Computed values

formula & symmetry & functional & remark & energy of mixing from Zr3Ti5N4 and Hf3Ti5N4 in the Amm2 structure [meV/atom] \\
\hline
orthorhombic Hf$_2$ZrTi$_5$N$_4$ & Amm2 & DFT-PBE & doubtful: it includes the strain energy of another functional's geometry & -0.464 \\